* RhPdZnGe (rhodium palladium zinc germanide) (P4mm): BEEF-vdW resistivity times mean free path, ρλ (in the basal plane) 11.09 10⁻¹⁶ Ω m², resistivity times mean free path, ρλ (along c) 19.93 10⁻¹⁶ Ω m²
* BaAuGe (barium gold germanide) (P-6m2): DFT (PBEsol) resistivity times mean free path, ρλ (in the basal plane) 12.38 10⁻¹⁶ Ω m², resistivity times mean free path, ρλ (along c) 41.68 10⁻¹⁶ Ω m²
* Pt (P63/mmc): DFT (PBEsol) resistivity times mean free path, ρλ (in the basal plane) 3.707 10⁻¹⁶ Ω m², resistivity times mean free path, ρλ (along c) 7.995 10⁻¹⁶ Ω m², energy relative to the fcc structure 30.14 meV/atom
* TaRu2Si (tantalum ruthenium silicide) (P4/mmm): r2SCAN meta-GGA resistivity times mean free path, ρλ (in the basal plane) 7.068 10⁻¹⁶ Ω m², resistivity times mean free path, ρλ (along c) 17.27 10⁻¹⁶ Ω m²
* CuAg (P-6m2), on the lattice of PdAg: r2SCAN meta-GGA resistivity times mean free path, ρλ (in the basal plane) 7.713 10⁻¹⁶ Ω m², resistivity times mean free path, ρλ (along c) 9.111 10⁻¹⁶ Ω m²
* ZrZn2Ga (P4/mmm): DFT (PBEsol) resistivity times mean free path, ρλ (in the basal plane) 14.11 10⁻¹⁶ Ω m², resistivity times mean free path, ρλ (along c) 18.65 10⁻¹⁶ Ω m²
* intermetallic BaY (P-6m2): DFT (PBEsol) resistivity times mean free path, ρλ (in the basal plane) 14.51 10⁻¹⁶ Ω m², resistivity times mean free path, ρλ (along c) 16.77 10⁻¹⁶ Ω m²
* CaPdAgGa (R3m): r2SCAN meta-GGA resistivity times mean free path, ρλ (in the basal plane) 8.418 10⁻¹⁶ Ω m², resistivity times mean free path, ρλ (along c) 20.65 10⁻¹⁶ Ω m²
* intermetallic Sc2HfCu (P4/mmm): r2SCAN meta-GGA resistivity times mean free path, ρλ (in the basal plane) 9.743 10⁻¹⁶ Ω m², resistivity times mean free path, ρλ (along c) 18.61 10⁻¹⁶ Ω m²
* intermetallic RuCd2 (I4/mcm): DFT (PBEsol) resistivity times mean free path, ρλ (in the basal plane) 12.34 10⁻¹⁶ Ω m², resistivity times mean free path, ρλ (along c) 6.304 10⁻¹⁶ Ω m²
* intermetallic Au3Zn (P4/mmm): r2SCAN meta-GGA resistivity times mean free path, ρλ (in the basal plane) 8.921 10⁻¹⁶ Ω m², resistivity times mean free path, ρλ (along c) 9.358 10⁻¹⁶ Ω m²
* intermetallic AlLa2Y (P4mm): r2SCAN meta-GGA resistivity times mean free path, ρλ (in the basal plane) 13.90 10⁻¹⁶ Ω m², resistivity times mean free path, ρλ (along c) 22.66 10⁻¹⁶ Ω m²